solid Mo(C12H10N3)2(NtBu)2 (C12H10N3 has SMILES c1ccc(N=N[N-]c2ccccc2)cc1), molecular crystal, space group P21/c, 4 formula units per primitive cell by rev-vdW-DF2 -> Mo-N bond length (avg.) 2.075 Å, shortest intermolecular carbon–hydrogen contact distance 2.58 Å, shortest C···C contact between neighboring molecules 3.34 Å, shortest H···H contact between neighboring molecules 2.21 Å
O vacancy near the interface of SiO2 on relaxed Si0.25Ge0.75(001), 0.1 Å into the Si0.25Ge0.75 from interface 1, total charge 0, reaction: Si-Si + HF → Si-F + H-Si by RPBE + transition-state theory with a kT/h prefactor (remark: one path at one site in one model; an end point may not be fully relaxed; the path dips below its start; not checked against measurements) -> log10(k_f/s⁻¹) with zero-point energy correction at 125 °C -6.3, log10(k_f/s⁻¹) with zero-point energy correction at 400 °C 1.8
TiN (space group Fm-3m), type-B close-packed step edge with a triangular microfacet on the Ti-terminated (111) face, monolayer-high unreconstructed step from the (332) vicinal surface, terrace width 13.8 Å, most stable edge termination in PBEsol for μ midway between the elemental limits, lowest-coordinated edge atom Ti (CN 3), N excess of 0.67 atoms per step period over bulk plus terraces, for Ti with CN 4 (cutoff 2.53 Å) by DFT (PBEsol) -> displacement u_⊥ from the bulk lattice site (normal to the vicinal plane, positive outwards) -0.05 Å, average relative bond-length change Δd/d_bulk -2.4 %, occupied d-band center relative to the Fermi level -2.90 eV
6-layer WSe2 in AbA BcB CaC BcB CaC BcB stacking, stacking listed bottom to top, anions in uppercase by HSE06 on r2SCAN+rVV10 geometries (remark: not checked against measurements) -> layer 5 character of the conduction-band minimum (bottom layer = 1) 13 %, layer 6 character of the conduction-band minimum (bottom layer = 1) 5 %
bixbyite In2O3 (space group Ia-3), La on In's site, C2-symmetric In site, charge +2, no free-carrier scattering, 1e20 defects/cm³ by r2SCAN + T-matrix and Boltzmann transport (remark: this method missed its lab check on dopants that give free carriers; the defect's scattering is probably a little low; rough, as an atom is too loosely held to be harmonic) -> ⟨τ_ph-def⁻¹⟩ at 0.5 THz (IFC perturbation only) 1.4 ns⁻¹, ⟨τ_ph-def⁻¹⟩ at 1 THz (IFC perturbation only) 57 ns⁻¹, ⟨τ_ph-def⁻¹⟩ at 1.5 THz (IFC perturbation only) 160 ns⁻¹, ⟨τ_ph-def⁻¹⟩ at 2 THz (IFC perturbation only) 96 ns⁻¹, ⟨τ_ph-def⁻¹⟩ at 3 THz (IFC perturbation only) 120 ns⁻¹, ⟨τ_ph-def⁻¹⟩ at 4 THz (IFC perturbation only) 98 ns⁻¹
Na_W in a-W39Si23N38, average over sites by PBEsol on r2SCAN geometries (remark: not checked against measurements; a learned potential made the glass) -> energy of substitution with Na and W chemical potentials taken from the bulk elements 0.96 eV
wurtzite AlN (space group P63mc), nitrogen-nitrogen pair (N_i–N_i), charge -1, spin 1/2, about C1 symmetry, nucleus: Al with 4 N at 1.82 to 1.90 Å, 4.18 Å from the atom with the most spin by r2SCAN on HSE06 geometries -> ²⁷Al quadrupolar coupling constant -5.03 MHz, net unpaired spin inside the atomic Voronoi polyhedron 0.006 electrons
wurtzite GaN, boron dopant on a gallium site (BGa), charge +1, C3v symmetry, local vibrational mode: the 3rd highest of 6, mostly of atoms other than the defect's B, in a phonon gap by HSE06 at r2SCAN's lattice (remark: its lab check passed, but had no case like this) -> harmonic vibrational frequency 500 cm⁻¹
amorphous In-Zn oxide (In:Zn = 1:1), Zn atom (bonded to 5 O; 3.56 Å from the defect) at an O vacancy with one H 4.2 Å away (charge +1; as H on metal; the missing O was bonded to 3 In and 1 Zn; the metals nearest to the vacant site are In at 2.0 Å, In at 2.3 Å, In at 2.5 Å, Zn at 2.6 Å and Zn at 2.6 Å) by DFT (r2SCAN) (remark: such values missed their lab check; a learned potential made the glass; the sign means little, as η is near 1) -> ⁶⁷Zn quadrupolar coupling constant C_Q -10.7 MHz, asymmetry parameter of the nuclear quadrupole interaction 0.96
an O vacancy near the interface of amorphous La2O3 on amorphous SiO2, 2.9 Å into the amorphous La2O3 from interface 2, at a site bonded to 4 La by HISS (remark: one site in one model; includes a wider rearrangement of the stack; the carrier is trapped on other atoms nearby; not converged with the cell's size; a lower structure may be missing; the same calculation in HSE06 missed its lab check) -> thermodynamic transition level ε(+2/+1) relative to the valence band maximum of amorphous La2O3 4.34 eV
monoclinic HfO2 (space group P21/c), yttrium-tungsten pair (YHf–WHf), minimum-energy configuration at every charge state by DFT (r2SCAN) (remark: the supercell may bias an open shell's anisotropy; not checked against measurements) -> strain derivative of the formation energy in charge state 0 under tensile biaxial strain in the (001) plane -40 meV/%, formation energy change per unit tensile strain under [100] uniaxial stress, defect charge 0 -17 meV/%
gas-phase reaction GaClF2 + HCl → GaCl2F + HF by ωB97X-D3(BJ) -> Ga-Cl distance (new bond, first product) 2.10 Å, Ga–Cl Mayer bond order in the first product (new bond) 1.20, q_Hirshfeld(Ga) in product 1 0.62 e, new H–F bond length in the second product 0.93 Å, Mayer bond order of the second product's new hydrogen–fluorine bond 0.97